HSE06 + spin-orbit coupling gives HfS3 (P21/m) a Seebeck coefficient S of the undoped material in its most conductive direction at 900 K of -326 uV/K, a thermopower S at 900 K (undoped, direction of second-highest electrical conductivity) of -424 uV/K and a S (undoped, third-best conducting axis, 900 K) of 1101 uV/K.